HISS+SOC predicts that the (11-20) surface of BaRh2Zn (space group R3m) (4.4 Å film) (remark: doubtful) has a computed band gap of 0.3 eV.
DFT (PBEsol) gives Si substituting for P (next to 1 Al and 3 Ga) in Ga2AlBP4 (space group P3m1) (1 in 16) a substitution energy of 1.7 eV.
HSE06 hybrid DFT gives MoW4Nb(100) surface (space group Cmm2, #35) (9.5 Å thick) a computed band gap of 0.0 eV.
r2SCAN+SOC gives a neutral N interstitial in Pd4Pt2La2B (space group I4/mmm, #139) (36-atom host supercell) a density of states within about 0.4 eV of the Fermi level of 0.282 states/eV per atom.